Within Boltzmann equation in r2SCAN, with Hg's mass set to 65.4, HgCu$_{2}$GeSeS$_{3}$ (space group Cm) (temperature: 300, mass of: Hg, mass: 65.4) is found to have a mean lattice thermal conductivity at 300 K by the Boltzmann equation in r2SCAN, with one element's mass changed of 2.50 W/(m K), a lattice thermal conductivity in its best direction at 300 K by the Boltzmann equation in r2SCAN, with one element's mass changed of 2.92 W/(m K), a lattice thermal conductivity in its worst direction at 300 K by the Boltzmann equation in r2SCAN, with one element's mass changed of 1.83 W/(m K), a ratio of the best direction's lattice thermal conductivity to the worst's at 300 K by the Boltzmann equation in r2SCAN, with one element's mass changed of 1.60, a mean lattice thermal conductivity with one isotope of each element at 300 K by the Boltzmann equation in r2SCAN, with one element's mass changed of 2.51 W/(m K) and a mean width of the phonons, as a share of their frequency, at 300 K by the Boltzmann equation in r2SCAN, with one element's mass changed of 3.92 %.

Within HSE06 hybrid DFT, TiLu$_{2}$O$_{5}$ (space group Cmcm) is found to have a theoretical band gap of 4.87 eV.

The (212) surface of Re$_{2}$V$_{13}$ (space group P$\bar{1}$) was studied in r2SCAN meta-GGA, where its work function equals 4.78 eV.

Within r2SCAN, for the best-conducting or the mean polarisation, ZnCu$_{2}$Zr$_{3}$ (space group Fd$\bar{3}$m) is found to have an energy of the lowest plasmon for the best-conducting or the mean polarisation of 15.66 eV.

Pb$_{2}$OSe (space group P2$_{1}$/m) was studied in r2SCAN meta-GGA, where its volume equals 26.3 Å³ per atom.

Within Boltzmann transport at a constant relaxation time (r2SCAN's bands fitted to HSE06's, with spin-orbit coupling), barium digermanate (space group Cmce) (temperature: 600, bands: hse06, doping: 19) is found to have a Seebeck coefficient with 10¹⁹ electrons per cm³ at 600 K from the bands alone of -249 μV/K, a conductivity mass with 10¹⁹ electrons per cm³ at 600 K of 0.34 mₑ, a complexity factor with 10¹⁹ electrons per cm³ at 600 K of 1.0, a peak power factor with electrons at 600 K for 10 fs of 7.2 μW/(cm K²), a peak power factor with electrons at 600 K for 10 fs along the best axis of 8.3 μW/(cm K²) and a ratio of the best axis's peak power factor with electrons at 600 K to the worst axis's at that doping of 1.6.

Within r2SCAN+rVV10, spinel Sc$_{2}$ZnSe$_{4}$ is found to have a net moment of 0.00 μB per atom.

Within r2SCAN meta-GGA, Nb3Mo5 (space group Im-3m) is found to have a density of 9.61 g/cm³, an energy above competing phases of 10 meV/atom, a cohesive energy of 6.04 eV/atom and a states at Fermi level of 0.48 per eV per atom.

Within r2SCAN+rVV10, KSrN4 (space group C2/m) is found to have a bulk modulus of 44 GPa.

Within r2SCAN meta-GGA, Ga$_{2}$Fe$_{5}$Si (space group I4/mmm) is found to have a bulk modulus of 155 GPa.

MnSb2Se4 (space group C2/m) (double counting: following, kelvin: 600) was studied in r2SCAN+DMFT at 600 K, where its magnetic ions' share of the states at the poorer edge of the gap by DMFT, taken as 0 if there is no gap or a wide band sets it equals 1 %.

InSb3Te6 (space group R3m) was studied in HSE06+D3, where its volume equals 29.9 Å³ per atom.

Sc2WC2 (space group C2/c) was studied in r2SCAN meta-GGA, where its shear modulus equals 113 GPa and its Young's modulus equals 275 GPa.

Within r2SCAN meta-GGA, rhombohedral perovskite lanthanum gallate is found to have a lattice thermal conductivity in its best direction at 300 K by the Boltzmann equation in r2SCAN of 3.96 W/(m K).

Fe$_{3}$Tc$_{2}$Si (space group I4$_{1}$/amd) was studied in r2SCAN meta-GGA, where its volume equals 12.6 Å³ per atom.

Ga$_{2}$Co$_{3}$Ti (space group P$\bar{3}$m1) was studied in r2SCAN meta-GGA, where its energy of formation equals -0.39 eV per atom.

Mg3ZnTe4 (space group I-42m) was studied in r2SCAN+rVV10, where its density equals 4.20 g/cm³, its energy above competing phases equals 13 meV/atom and its cohesive energy equals 3.04 eV/atom.

Within r2SCAN, intrinsic part, bands filled at 300 K, InPd$_{6}$Nb (space group P4/mmm) (remark: two meshes differ by 17) is found to have a spin Hall conductivity in r2SCAN with the spin along its own flow of 2 ħ/e S/cm.

Within DFT (PBEsol), MgSc$_{3}$O (space group Pm$\bar{3}$m) is found to have a resistivity at 300 K of 24.2 μΩ cm.

The (130) surface of Sn$_{4}$S$_{5}$ (space group I4/m) was studied in r2SCAN+rVV10, where its work function equals 4.86 eV.

ordered AlSb$_{0.5}$P$_{0.5}$ (space group R3m) was studied in r2SCAN meta-GGA, where its volume equals 24.8 Å³ per atom.

Within r2SCAN, Reuss's bound at 300 K, ScDyCaSe$_{4}$ (space group Pnma) is found to have a Reuss bulk modulus at 300 K by r2SCAN of 57.1 GPa.

Within r2SCAN meta-GGA, IrLa$_{6}$O$_{12}$ (space group R$\bar{3}$) (remark: the magnetic order is undecided) is found to have a net moment of 0.16 μB per atom.

sodium plumbite (space group Pbcn) was studied in r2SCAN+rVV10, where its net moment equals 0.00 μB per atom.